Relaxed structures from a DFT study of these cases:
- an O vacancy with added 2 H near the interface of orthorhombic Hf0.5Zr0.5O2(100) on amorphous SiO2
- an O vacancy near the interface of orthorhombic Hf0.5Zr0.5O2(100) on amorphous SiO2

They can include metastable forms and reference structures, such as a clean host or a free molecule. Learned potentials proposed many of the starting structures, and made any amorphous part.

A periodic cell (H2Hf25O173Si37Zr25, charge +2), relaxed in r2SCAN:
262
Lattice="11.3069 0 0 0.0483 11.343 0 0 0 25.8547" pbc="T T T"
O 2.855 6.051 0.039
O 9.685 8.001 0
O 11.197 10.283 0.087
O 6.715 1.102 0.179
O 0.372 6.82 0.236
O 4.969 7.689 0.215
O 9.294 1.908 0.305
O 7.278 8.873 0.256
O 4.838 4.12 0.411
O 2.464 10.966 0.385
Zr 2.421 1.875 0.927
Zr 9.112 4.152 0.932
Hf 1.103 5.023 0.914
Hf 3.569 9.316 1.006
Zr 4.606 5.877 1.226
Zr 11.278 8.592 1.203
Zr 6.813 10.716 1.264
Hf 10.451 0.618 1.445
Hf 5.896 2.796 1.363
Hf 8.208 7.403 1.372
O 4.233 1.611 1.798
O 10.918 3.737 1.832
O 6.567 6.188 1.835
O 1.871 8.478 1.846
O 8.778 10.762 1.762
O 7.672 3.338 2.437
O 5.288 10.112 2.393
O 0.913 1.101 2.492
O 2.016 3.41 2.452
O 3.143 5.597 2.581
O 8.876 5.622 2.574
O 4.159 7.918 2.636
O 9.868 7.942 2.554
O 11.015 10.241 2.715
O 6.473 1.037 2.756
O 0.664 6.202 2.907
O 5.261 4.034 3.023
O 7.453 8.684 2.966
O 9.775 1.642 3.126
O 2.986 10.747 3.094
Zr 4.575 0.53 3.622
Zr 0.244 2.864 3.602
Zr 7.029 5.127 3.624
Zr 2.406 7.359 3.579
Zr 9.234 9.711 3.711
Hf 5.622 8.609 3.942
Hf 7.934 1.825 4.014
Hf 3.399 4.095 3.979
Hf 10.276 6.32 3.998
Hf 1.227 10.904 3.998
O 3.466 2.003 4.495
O 10.313 4.257 4.524
O 5.789 6.545 4.464
O 1.219 8.802 4.503
O 8.069 11.113 4.548
O 5.04 10.347 5.042
O 0.481 1.304 5.096
O 7.278 3.562 5.064
O 2.734 5.826 5.084
O 9.551 8.1 5.055
O 1.648 3.577 5.23
O 8.434 5.842 5.209
O 6.143 1.301 5.338
O 3.909 8.099 5.258
O 10.68 10.398 5.304
O 4.654 4.259 5.719
O 0.151 6.525 5.729
O 6.94 8.822 5.678
O 9.145 2.012 5.796
O 2.423 11.091 5.778
Zr 2.274 1.821 6.285
Zr 9.091 4.091 6.272
Zr 4.547 6.35 6.251
Zr 0.05 8.64 6.261
Zr 6.83 10.893 6.28
Hf 10.354 0.633 6.642
Hf 5.835 2.885 6.631
Hf 1.344 5.146 6.632
Hf 8.099 7.432 6.566
Hf 3.614 9.677 6.606
O 6.403 6.24 7.107
O 1.893 8.537 7.144
O 4.103 1.741 7.225
O 10.933 3.963 7.189
O 8.657 10.849 7.216
O 9.859 7.97 7.646
O 0.811 1.138 7.728
O 7.602 3.431 7.713
O 3.118 5.657 7.682
O 5.36 10.237 7.673
O 8.772 5.691 7.833
O 1.981 3.393 7.924
O 4.242 7.979 7.877
O 11.031 10.219 7.873
O 6.505 1.141 7.971
O 7.478 8.562 8.335
O 5.229 3.945 8.419
O 0.727 6.266 8.373
O 3.016 10.773 8.443
O 9.749 1.75 8.502
Zr 4.697 0.626 8.938
Zr 0.165 2.898 8.94
Zr 6.923 5.226 8.878
Zr 2.456 7.458 8.876
Zr 9.201 9.725 8.891
Hf 10.178 6.442 9.169
Hf 1.177 10.847 9.229
Hf 7.878 1.934 9.312
Hf 3.421 4.043 9.296
Hf 5.663 8.684 9.268
O 5.654 6.601 9.696
O 1.187 8.79 9.726
O 10.332 4.376 9.848
O 3.462 1.913 10.041
O 8.277 11.287 10.059
O 2.704 5.807 10.226
O 9.577 8.143 10.233
O 5.131 10.447 10.286
O 0.466 1.249 10.381
O 7.275 3.7 10.376
O 8.384 5.957 10.38
O 10.665 10.38 10.404
O 6.128 1.444 10.571
O 1.614 3.525 10.574
O 3.852 8.191 10.604
O 6.991 8.939 10.93
O 4.624 4.266 11.052
O 11.287 6.596 11.092
O 8.997 2.182 11.242
O 2.18 10.861 11.212
Zr 9.012 4.277 11.499
Zr 4.43 6.367 11.454
Hf 10.075 0.541 11.606
Zr 2.209 1.573 11.603
Zr 0.103 8.711 11.551
Zr 6.706 10.951 11.586
Hf 1.188 5.194 11.669
Hf 8.171 7.523 11.78
Hf 5.936 3.005 12.045
O 6.372 6.333 12.152
Hf 3.377 9.501 12.325
O 10.886 3.907 12.36
O 1.769 8.32 12.429
O 8.528 10.836 12.7
O 2.812 5.808 12.774
O 9.714 8.387 12.834
O 3.518 0.837 12.991
O 8.803 5.808 12.993
O 10.894 10.511 13.008
O 6.151 1.183 13.07
O 0.095 1.625 13.084
O 5.255 10.296 13.058
O 7.466 3.798 13.179
O 4.576 7.623 13.219
O 1.985 3.134 13.296
O 4.609 3.29 13.527
O 7.255 8.253 13.526
Si 6.09 7.183 13.584
Si 9.504 9.823 13.596
Si 0.344 3.423 13.72
Si 4.886 0.399 13.786
H 0.244 0.96 13.781
O 0.77 5.199 13.916
Si 7.816 5.12 14.13
Si 2.239 5.843 14.325
O 2.986 9.68 14.285
Si 3.28 3.325 14.388
O 6.494 5.971 14.618
H 11.076 3.149 15.019
O 0.414 9.09 14.993
O 3.062 4.736 15.14
O 2.299 7.196 15.126
O 9.019 9.758 15.116
Si 2.038 8.782 15.2
O 4.889 0.544 15.407
O 8.697 4.866 15.45
O 2.97 2.182 15.474
O 0.555 0.143 16.167
O 9.346 7.327 16.195
Si 4.213 1.686 16.387
Si 0.428 9.882 16.448
O 5.179 3 16.491
Si 9.052 8.898 16.512
Si 9.393 5.763 16.631
O 9.758 1.424 16.8
O 1.926 9.289 16.783
O 10.85 5.087 16.886
Si 0.021 1.247 17.218
O 0.691 2.727 17.2
O 7.606 2.92 17.314
O 7.667 9.112 17.345
O 10.381 9.514 17.272
Si 6.143 3.462 17.713
O 3.744 1.314 17.893
Si 8.847 2.134 17.943
Si 11.19 3.921 17.984
O 6.188 5.051 18.025
O 8.698 5.611 18.061
O 9.868 3.204 18.63
O 0.23 0.651 18.693
Si 6.971 8.877 18.833
O 8.31 0.969 18.898
Si 7.356 5.769 18.928
O 5.626 2.695 19.034
O 0.755 4.512 19.175
O 7.208 7.334 19.181
O 5.378 9.059 19.176
Si 4.294 1.837 19.362
O 1.34 7.053 19.588
O 0.884 9.666 19.669
O 7.703 9.903 19.824
Si 0.203 11.079 20.013
Si 8.485 11.271 20.121
O 4.729 0.551 20.201
O 3.305 2.702 20.331
Si 1.213 5.584 20.268
O 7.486 5.034 20.352
Si 1.537 8.418 20.442
O 9.991 10.851 20.437
O 3.108 8.746 20.591
Si 4.712 8.819 20.662
O 2.653 5.171 20.848
O 0.89 0.494 21.212
O 5.086 4.382 21.171
O 5.287 7.466 21.345
O 7.851 0.69 21.387
Si 3.56 3.96 21.37
O 0.198 5.683 21.533
Si 6.604 4.595 21.637
O 5.125 9.961 21.747
Si 4.675 0.173 21.78
O 0.76 8.204 21.87
O 7.231 3.212 22.168
O 3.213 0.391 22.368
Si 7.183 1.637 22.468
Si 1.654 0.662 22.599
O 5.664 1.113 22.652
Si 0.38 6.826 22.68
O 6.558 5.737 22.794
Si 5.546 7.006 22.875
O 3.328 3.723 22.971
O 1.382 2.143 23.193
O 1.634 6.508 23.639
O 4.162 6.691 23.64
O 10.377 6.813 23.63
O 1.206 10.925 23.712
O 8.073 1.437 23.811
O 6.259 8.191 23.751
Si 2.512 2.897 24.108
Si 2.851 7.029 24.563
O 3.332 1.802 24.962
O 2.736 8.549 25.114
Si 10.194 6.475 25.22
Si 5.915 8.699 25.224
Si 7.915 1.936 25.304
Si 1.136 11.116 25.291
O 1.863 3.629 25.47
O 10.687 4.833 25.51
O 5.24 10.13 25.6
O 7.421 3.439 25.661
O 0.585 1.244 25.812
O 8.638 5.922 25.79

A periodic cell (H2Hf25O173Si37Zr25, charge +2), relaxed in r2SCAN:
262
Lattice="11.3069 0 0 0.0483 11.343 0 0 0 25.8547" pbc="T T T"
O 2.852 6.05 0.045
O 9.678 8.001 0.003
O 11.195 10.281 0.073
O 6.706 1.103 0.184
O 0.367 6.82 0.239
O 4.957 7.686 0.217
O 9.288 1.908 0.301
O 7.27 8.872 0.263
O 4.83 4.122 0.411
O 2.458 10.969 0.384
Zr 2.412 1.875 0.929
Zr 9.105 4.152 0.941
Hf 1.097 5.023 0.926
Hf 3.561 9.326 1.03
Zr 4.603 5.875 1.24
Zr 11.275 8.596 1.202
Zr 6.81 10.718 1.273
Hf 10.446 0.62 1.443
Hf 5.885 2.799 1.37
Hf 8.204 7.403 1.382
O 4.225 1.607 1.791
O 10.912 3.732 1.829
O 6.563 6.191 1.841
O 1.864 8.472 1.849
O 8.775 10.763 1.759
O 7.665 3.336 2.44
O 2.009 3.41 2.448
O 5.287 10.105 2.397
O 0.913 1.1 2.478
O 3.136 5.595 2.587
O 8.87 5.621 2.579
O 4.153 7.916 2.643
O 9.869 7.941 2.556
O 11.011 10.242 2.708
O 6.462 1.037 2.761
O 0.66 6.191 2.905
O 5.254 4.038 3.022
O 7.452 8.683 2.971
O 9.769 1.641 3.121
O 2.984 10.736 3.072
Zr 4.567 0.526 3.626
Zr 0.237 2.862 3.606
Zr 7.026 5.126 3.635
Zr 2.402 7.354 3.59
Zr 9.234 9.709 3.716
Hf 7.927 1.826 4.02
Hf 3.394 4.093 3.987
Hf 10.274 6.317 4.005
Hf 5.62 8.605 3.952
Hf 1.226 10.9 3.993
O 3.461 2.001 4.482
O 10.31 4.255 4.526
O 5.786 6.543 4.469
O 1.214 8.8 4.501
O 8.066 11.112 4.547
O 5.037 10.346 5.044
O 0.477 1.298 5.075
O 7.27 3.563 5.068
O 2.73 5.823 5.09
O 9.545 8.099 5.058
O 1.644 3.572 5.237
O 8.435 5.839 5.215
O 6.146 1.301 5.347
O 3.902 8.096 5.26
O 10.679 10.395 5.3
O 4.646 4.257 5.721
O 0.153 6.526 5.726
O 6.935 8.82 5.683
O 9.142 2.017 5.789
O 2.429 11.09 5.758
Zr 2.267 1.815 6.288
Zr 9.084 4.091 6.284
Zr 4.543 6.348 6.262
Zr 0.043 8.638 6.266
Zr 6.829 10.894 6.288
Hf 10.345 0.635 6.637
Hf 5.826 2.887 6.646
Hf 1.336 5.141 6.641
Hf 8.096 7.428 6.577
Hf 3.614 9.68 6.609
O 6.402 6.23 7.109
O 4.101 1.734 7.21
O 10.923 3.971 7.194
O 1.885 8.558 7.154
O 8.652 10.847 7.213
O 9.858 7.961 7.649
O 0.801 1.137 7.686
O 7.592 3.432 7.724
O 3.108 5.66 7.691
O 5.362 10.241 7.682
O 8.764 5.688 7.844
O 1.967 3.397 7.946
O 4.241 7.978 7.868
O 11.015 10.216 7.87
O 6.498 1.152 7.99
O 7.477 8.565 8.331
O 5.207 3.952 8.428
O 0.721 6.265 8.366
O 3.02 10.789 8.424
O 9.736 1.757 8.489
Zr 4.687 0.647 8.948
Zr 6.914 5.215 8.889
Zr 2.453 7.446 8.88
Zr 9.194 9.723 8.897
Zr 0.157 2.9 8.957
Hf 10.184 6.425 9.183
Hf 1.177 10.826 9.2
Hf 7.884 1.933 9.335
Hf 3.394 4.053 9.333
Hf 5.659 8.703 9.26
O 5.671 6.62 9.687
O 1.188 8.777 9.738
O 10.296 4.353 9.867
O 3.453 1.954 10.005
O 8.253 11.282 10.04
O 9.571 8.132 10.228
O 0.483 1.213 10.269
O 2.693 5.826 10.265
O 5.102 10.46 10.31
O 7.277 3.689 10.409
O 8.376 5.948 10.389
O 10.676 10.352 10.415
O 6.116 1.456 10.598
O 3.849 8.211 10.559
O 1.574 3.539 10.651
O 6.986 8.966 10.92
O 4.635 4.289 11.051
O 11.293 6.586 11.086
O 2.216 10.88 11.169
O 9.049 2.171 11.27
Zr 4.435 6.399 11.439
Zr 9.012 4.278 11.521
Hf 10.139 0.516 11.629
Zr 2.17 1.589 11.574
Zr 0.119 8.678 11.571
Zr 6.711 10.98 11.586
Hf 8.165 7.531 11.75
Hf 1.207 5.259 11.848
Hf 5.893 3.042 12.084
O 6.366 6.383 12.16
Hf 3.417 9.541 12.244
O 1.828 8.343 12.431
O 10.85 4.003 12.529
O 8.536 10.849 12.702
O 0.231 1.52 12.815
O 3.001 5.77 12.831
O 9.699 8.352 12.83
O 3.529 0.964 12.962
O 8.767 5.841 12.995
O 10.899 10.427 13.02
O 6.163 1.238 13.105
O 5.238 10.37 13.05
O 7.414 3.842 13.213
O 4.599 7.761 13.152
O 1.9 3.25 13.311
Si 0.254 2.965 13.539
O 7.266 8.328 13.514
O 4.548 3.37 13.582
Si 6.087 7.275 13.564
Si 9.479 9.794 13.566
Si 4.867 0.472 13.767
O 0.807 5.825 13.816
Si 7.771 5.183 14.128
O 2.961 9.89 14.236
Si 2.307 6.034 14.328
Si 3.187 3.433 14.402
O 6.467 6.068 14.62
H 11.107 2.999 14.919
O 0.52 8.995 15.036
O 9.067 9.758 15.118
O 2.897 4.799 15.202
O 2.68 7.347 15.165
Si 2.195 8.867 15.174
O 4.851 0.608 15.396
O 2.911 2.229 15.47
O 8.636 4.925 15.466
H 1.404 0.39 15.599
O 0.599 0.172 16.11
O 9.368 7.358 16.266
Si 4.193 1.762 16.358
O 5.152 3.075 16.477
Si 9.059 8.928 16.516
Si 0.486 9.762 16.465
Si 9.384 5.776 16.633
O 9.766 1.334 16.811
O 2.043 9.427 16.777
O 10.84 5.079 16.857
O 0.693 2.74 17.191
Si 0.008 1.294 17.268
O 7.598 2.901 17.255
O 10.422 9.568 17.267
O 7.7 9.181 17.371
Si 6.149 3.484 17.688
O 3.725 1.368 17.864
Si 8.812 2.1 17.908
Si 11.17 3.941 17.969
O 6.229 5.064 18.025
O 8.74 5.585 18.09
O 0.341 0.565 18.632
O 9.871 3.143 18.582
Si 6.978 8.891 18.842
O 8.253 0.956 18.867
Si 7.389 5.776 18.941
O 5.642 2.701 19.004
O 0.709 4.501 19.185
O 7.264 7.35 19.154
O 5.379 9.029 19.163
Si 4.303 1.853 19.337
O 1.321 7.03 19.59
O 0.904 9.634 19.676
O 7.666 9.919 19.865
Si 0.229 11.048 20.004
O 4.731 0.546 20.15
Si 8.472 11.281 20.109
O 3.323 2.705 20.321
Si 1.196 5.565 20.281
O 9.992 10.848 20.32
O 7.493 5.063 20.374
Si 1.545 8.382 20.46
O 3.117 8.697 20.586
Si 4.72 8.796 20.656
O 2.642 5.152 20.836
O 0.86 0.493 21.207
O 5.09 4.394 21.158
O 5.315 7.459 21.347
O 7.928 0.732 21.388
Si 3.567 3.959 21.372
O 0.192 5.667 21.549
Si 4.671 0.174 21.734
Si 6.601 4.609 21.65
O 5.118 9.962 21.716
O 0.76 8.184 21.878
O 7.231 3.222 22.164
O 3.206 0.398 22.31
Si 7.194 1.646 22.463
Si 1.654 0.672 22.59
O 5.676 1.107 22.591
Si 0.376 6.81 22.701
O 6.546 5.735 22.817
Si 5.542 7.012 22.891
O 3.338 3.721 22.968
O 1.386 2.157 23.166
O 1.633 6.498 23.65
O 4.146 6.706 23.63
O 10.368 6.809 23.637
O 1.219 10.934 23.703
O 8.054 1.438 23.817
O 6.249 8.203 23.758
Si 2.509 2.9 24.108
Si 2.846 7.035 24.579
O 3.319 1.791 24.947
O 2.723 8.555 25.122
Si 10.186 6.473 25.232
Si 5.904 8.701 25.238
Si 7.904 1.939 25.313
Si 1.135 11.118 25.287
O 1.861 3.632 25.464
O 10.681 4.832 25.514
O 5.23 10.132 25.609
O 7.412 3.442 25.664
O 0.579 1.246 25.799
O 8.631 5.921 25.796

A periodic cell (H2Hf25O173Si37Zr25, charge +1, net moment 1 μB), relaxed in r2SCAN:
262
Lattice="11.3069 0 0 0.0483 11.343 0 0 0 25.8547" pbc="T T T"
O 11.18 10.276 0.03
O 6.731 1.068 0.138
O 2.865 6.008 0.123
O 4.936 7.666 0.223
O 9.307 1.87 0.26
O 0.347 6.779 0.278
O 7.263 8.848 0.257
O 4.885 4.123 0.38
O 2.442 10.924 0.359
Zr 2.421 1.844 0.944
Zr 9.112 4.112 0.924
Hf 1.093 4.978 0.93
Hf 3.551 9.3 1.035
Zr 11.291 8.6 1.166
Hf 5.916 2.779 1.332
Zr 4.636 5.844 1.268
Zr 6.831 10.704 1.263
Hf 10.465 0.613 1.427
Hf 8.231 7.396 1.38
O 8.797 10.745 1.738
O 4.255 1.604 1.769
O 10.916 3.691 1.817
O 6.588 6.204 1.839
O 1.858 8.449 1.864
O 7.685 3.328 2.407
O 2.028 3.417 2.439
O 5.317 10.096 2.396
O 0.933 1.098 2.458
O 9.908 7.934 2.54
O 3.197 5.595 2.638
O 8.893 5.615 2.576
O 6.488 1.032 2.735
O 4.157 7.93 2.655
O 11.04 10.238 2.682
O 0.695 6.142 2.92
O 5.286 4.04 2.988
O 7.486 8.676 2.964
O 3.008 10.743 3.027
O 9.786 1.63 3.101
Zr 4.596 0.523 3.607
Zr 0.263 2.865 3.607
Zr 7.055 5.129 3.631
Zr 2.418 7.342 3.605
Zr 9.265 9.708 3.706
Hf 5.649 8.607 3.949
Hf 7.952 1.825 4.005
Hf 3.432 4.095 4.005
Hf 10.303 6.315 4.001
Hf 1.255 10.899 3.975
O 3.497 2.005 4.457
O 10.334 4.256 4.508
O 5.824 6.546 4.461
O 1.25 8.811 4.497
O 8.094 11.115 4.522
O 0.508 1.3 5.037
O 7.301 3.571 5.048
O 9.577 8.107 5.05
O 5.068 10.356 5.026
O 2.76 5.831 5.111
O 1.68 3.577 5.236
O 8.468 5.849 5.222
O 6.183 1.313 5.335
O 3.949 8.103 5.269
O 10.714 10.4 5.277
O 4.694 4.273 5.711
O 0.188 6.542 5.713
O 6.967 8.831 5.675
O 2.475 11.105 5.722
O 9.171 2.034 5.756
Zr 2.31 1.824 6.282
Zr 9.112 4.102 6.284
Zr 4.583 6.365 6.274
Zr 0.078 8.652 6.266
Zr 6.857 10.908 6.285
Hf 10.375 0.652 6.606
Hf 5.873 2.898 6.648
Hf 8.129 7.452 6.583
Hf 3.657 9.705 6.607
Hf 1.373 5.162 6.65
O 6.437 6.265 7.119
O 1.931 8.576 7.131
O 4.136 1.787 7.197
O 10.949 4.009 7.168
O 8.687 10.865 7.178
O 0.826 1.164 7.622
O 9.892 7.99 7.648
O 7.632 3.466 7.722
O 3.153 5.685 7.688
O 5.4 10.268 7.655
O 8.793 5.719 7.859
O 4.283 8.015 7.885
O 11.053 10.252 7.852
O 6.526 1.194 7.99
O 1.988 3.428 7.952
O 7.519 8.605 8.336
O 9.763 1.79 8.428
O 5.264 3.988 8.425
O 0.757 6.309 8.351
O 3.055 10.848 8.389
Zr 0.163 2.914 8.939
Zr 6.963 5.256 8.915
Zr 2.5 7.487 8.868
Zr 9.223 9.787 8.893
Zr 4.728 0.682 8.975
Hf 10.211 6.473 9.181
Hf 1.219 10.897 9.182
Hf 3.462 4.046 9.317
Hf 5.712 8.751 9.287
Hf 7.924 1.962 9.35
O 5.713 6.653 9.707
O 1.232 8.834 9.686
O 10.364 4.413 9.863
O 3.517 2.005 10.009
O 8.28 11.319 9.983
O 0.611 1.288 10.167
O 2.747 5.85 10.237
O 5.17 10.5 10.25
O 9.609 8.199 10.252
O 7.317 3.743 10.425
O 8.431 6.011 10.429
O 10.711 10.442 10.395
O 6.191 1.5 10.645
O 1.627 3.59 10.649
O 3.882 8.24 10.591
O 0.041 6.606 11.024
O 7.015 8.983 10.968
O 4.66 4.346 11.056
O 9.194 2.265 11.157
O 2.278 10.909 11.181
Zr 4.496 6.445 11.447
Zr 9.075 4.318 11.525
Zr 0.117 8.728 11.461
Zr 2.123 1.652 11.606
Hf 9.978 0.474 11.697
Hf 1.303 5.287 11.695
Zr 6.723 11.002 11.699
Hf 8.23 7.597 11.852
Hf 5.929 3.088 12.101
O 6.404 6.403 12.189
Hf 3.313 9.535 12.33
O 1.778 8.276 12.37
O 10.918 4.137 12.574
O 8.448 11.16 12.613
O 0.325 1.343 12.727
O 2.912 5.939 12.817
O 9.894 8.188 12.909
O 8.794 5.842 13.041
O 10.938 10.349 13.003
O 3.427 1.141 13.054
O 5.09 10.456 13.09
O 6.056 1.314 13.151
O 7.476 3.83 13.244
O 4.615 7.741 13.242
O 1.864 3.503 13.445
H 0.515 0.728 13.453
O 4.582 3.525 13.572
Si 6.119 7.264 13.612
O 7.287 8.329 13.554
Si 4.756 0.57 13.809
Si 0.355 4.127 14.029
O 0.82 5.755 14.024
Si 10.306 9.281 14.059
Si 7.818 5.167 14.175
O 2.644 9.952 14.207
Si 3.248 3.6 14.425
Si 2.395 6.212 14.37
H 11.206 2.305 14.689
O 6.509 6.048 14.656
O 0.276 8.725 14.87
O 3.087 5.022 15.205
O 2.526 7.536 15.223
Si 1.836 9.014 15.228
O 9.165 9.607 15.153
O 4.748 0.698 15.438
O 2.928 2.464 15.528
O 8.708 4.949 15.513
O 0.299 0.208 15.953
Si 11.098 1.731 16.055
O 9.526 1.733 16.409
Si 4.137 1.866 16.417
O 9.446 7.341 16.451
O 5.143 3.142 16.601
Si 9.152 8.934 16.642
Si 9.398 5.761 16.76
O 1.74 9.576 16.768
O 10.841 5.054 17.01
O 0.61 2.703 17.06
Si 0.465 10.483 17.2
O 7.558 3.032 17.446
O 7.727 9.144 17.418
O 10.388 9.647 17.431
Si 8.822 2.14 17.814
Si 6.096 3.541 17.848
O 3.664 1.426 17.908
Si 11.191 3.809 18.016
O 6.145 5.117 18.239
O 8.683 5.517 18.169
O 0.602 0.103 18.495
O 8.394 0.804 18.591
O 9.899 3.037 18.637
Si 7.067 8.897 18.906
O 5.602 2.673 19.117
Si 7.389 5.792 19.075
O 0.802 4.298 19.226
O 5.458 8.997 19.191
O 7.379 7.373 19.305
Si 4.256 1.818 19.389
O 1.304 6.87 19.631
O 0.722 9.394 19.906
O 7.758 9.966 19.9
Si 8.511 0.016 19.997
Si 0.322 10.939 20.007
O 4.658 0.465 20.144
Si 1.212 5.403 20.316
O 3.325 2.648 20.438
O 10.081 11.056 20.36
O 7.532 5.072 20.505
Si 1.572 8.199 20.524
O 3.128 8.623 20.478
Si 4.727 8.731 20.636
O 2.673 5.1 20.905
O 1.069 0.432 21.113
O 7.953 0.973 21.147
O 5.12 4.37 21.217
Si 3.607 3.918 21.446
O 5.285 7.393 21.36
O 0.208 5.48 21.595
Si 4.7 0.108 21.73
O 5.101 9.886 21.714
Si 6.612 4.61 21.753
O 0.959 7.947 22.008
O 7.225 3.244 22.321
O 3.293 0.36 22.425
Si 7.25 1.644 22.408
O 5.77 1.016 22.528
Si 1.724 0.641 22.564
Si 0.428 6.6 22.764
O 6.519 5.737 22.913
Si 5.501 7 22.919
O 3.401 3.7 23.044
O 1.438 2.13 23.133
O 4.098 6.692 23.644
O 10.385 6.721 23.64
O 1.207 10.925 23.664
O 8.108 1.344 23.758
O 1.617 6.243 23.787
O 6.202 8.21 23.759
Si 2.531 2.858 24.128
Si 2.816 6.953 24.631
O 3.33 1.744 24.968
O 2.652 8.481 25.142
Si 7.935 1.887 25.25
Si 10.19 6.433 25.24
Si 5.886 8.685 25.25
Si 1.131 11.104 25.252
O 1.873 3.586 25.478
O 10.688 4.789 25.507
O 7.447 3.394 25.604
O 5.21 10.112 25.62
O 0.592 1.232 25.778
O 8.642 5.893 25.805
O 9.685 7.98 25.828
